DFT results

| formula | case | theory | remark | result |
|---|---|---|---|---|
| an adlayer of NH on Co(0001) | 0.85 nm² cell | r2SCAN+rVV10//rev-vdW-DF2 | not checked against measurements; lies above a mixture of thinner and denser layers in rev-vdW-DF2; its magnetic state may differ from rev-vdW-DF2's | average formation energy per adsorbed species at 10.6 per square nanometre, relative to NH<sub>3</sub> and H<sub>2</sub> in the gas phase 0.15 eV |
| Ge DB backed by three Ge atoms near the Ge(001)/HfO<sub>2</sub> interface | depth 0.6 Å in the Ge, lower (001) face against HfO<sub>2</sub>, interface 2 | HSE | one site in one model | net spin moment, q = 0 1 Bohr magnetons; distance from the Ge atom to its nearest bonded neighbour, Ge, charge state 0 2.447 Å; IAO atomic charge of Ge for the defect in charge state 0 0.00 e; largest Hirshfeld atomic magnetic moment, on Ge, in charge state 0 0.51 Bohr magnetons |
| scission of AlH(CH<sub>3</sub>)<sub>2</sub>* into Al(CH<sub>3</sub>)<sub>2</sub>* and H* on γ-TiAl(110) terminated by Al | - | r2SCAN+rVV10//rev-vdW-DF2 | this method puts whole depositions too far uphill; the slab's lower magnetic state isn't used | reaction energy relative to isolated adsorbed species, without coadsorbate interactions -0.19 eV |
| polar orthorhombic (Pca21) Hf<sub>0.5</sub>Zr<sub>0.5</sub>O<sub>2</sub> with Cr on 6.25% of the cation sites and compensating vacancies on 1.56% of the O sites | stress-free, Hf<sub>15</sub>Zr<sub>15</sub>Cr<sub>2</sub>O<sub>63</sub> SQS supercell, one configuration | LDA | not checked against measurements | tr(ε<sub>∞</sub>)/3 5.45 |
| Lu/Ta co-substituted HfO<sub>2</sub> (monoclinic, P21/c) with cation fractions of 6.25% and 6.25%, respectively | stress-free, Hf<sub>28</sub>Lu<sub>2</sub>Ta<sub>2</sub>O<sub>64</sub> SQS supercell, one configuration | r2SCAN+rVV10 | not checked against measurements | Hill-averaged bulk modulus 186 GPa; shear modulus (Voigt–Reuss–Hill average) 102 GPa |
| IrCl3* + B* -> IrCl2* + BCl* on Ir (111) | - | harmonic transition-state theory on r2SCAN+rVV10//rev-vdW-DF2 | the same calculation in rev-vdW-DF2 missed its lab check on barriers | log10 of the forward rate constant in s⁻¹ at 200 °C, per site at unit coverages 5.1; log10 of the forward rate constant in s⁻¹ at 300 °C, per site at unit coverages 6.5; log10 of the forward rate constant in s⁻¹ at 400 °C, per site at unit coverages 7.4 |
| a single Rh adatom on Rh(111) with Ir in a quarter of its top layer | - | RPBE | the same calculation in r2SCAN+rVV10 missed its lab check on metal adatoms; the added element's arrangement is assumed | adatom binding energy relative to the free atom (negative = bound) -3.872 eV |
| oxygen vacancy (V_O) in amorphous indium gallium zinc oxide with In:Ga:Zn = 2:1:3 | mean across sites | HISS | a learned potential made the glass; leaves out levels buried in the valence band, so may be too shallow; some of its traps are shallow in r2SCAN, and may ionise in a larger cell | filled KS defect level vs. CBM, q = 0 -1.51 eV |
| the gas-phase dissociative ionization e⁻ + AlCl(NEt2) → AlCl⁺ + NEt2 + 2 e⁻ | - | CCSD(T)//ωB97X-D3(BJ) | not checked against measurements | 0 K thermochemical limit for the reaction 11.13 eV |
| hydrogenated silicon-rich silicon nitride (SRN, a-SiN:H, H atomic fraction 13%) represented by Si<sub>52</sub>N<sub>56</sub>H<sub>16</sub> | reaction Si-N + HF → Si-F + H-N of one molecule with one Si-N bond, one site selected for a low TS, d(Si–N) = 1.78 Å, neighbors: 3 N + 1 Si (attacked Si), 3 Si (leaving N), ∠Si–N–Si = 103°, 113° from this bond | r2SCAN+rVV10 | not checked against measurements; the glass is a bond-switching model | relative energy ΔE of the reactant complex (free gas + empty glass = 0) -0.56 eV |
| diamond-cubic Ge | O substitutional | r2SCAN with HSE06 band edges | an unsure finite-size correction; a less sure level; unreliable, as a larger cell changes the relaxation energy greatly; this method missed its lab check on levels | Franck–Condon shift for electron capture at charge 0 0.19 eV; mean energy of the phonons coupled to electron capture by a center of charge 0 30 meV |
| hydroxylated (-111) surface of monoclinic ZrO<sub>2</sub>, with 4.5 bridging OH groups per nm² | reaction [C4H9O]* + Ru(tmm)(CO)3 → [C4H9O]Ru(tmm)(CO)2* + CO (Ru(tmm)(CO)3 = tricarbonyl(trimethylenemethane)ruthenium) at a full inhibitor layer of butanal (bound by butanal + H* → C4H9O*; 3.0 per nm²), 1.33 nm² supercell, gas pressure 10 Pa | transition-state theory on optB88-vdW//r2SCAN+rVV10 | not checked against measurements; an unconfirmed saddle; the separated products may be too high; with estimated vibrations | log10 of the net rate per site in s⁻¹ at 150 °C, for this reaction in the absence of competing ones -16.5; log10 of the net rate per site in s⁻¹ at 250 °C, for this reaction in the absence of competing ones -13.5; log10 of the net rate per site in s⁻¹ at 350 °C, for this reaction in the absence of competing ones -11.4 |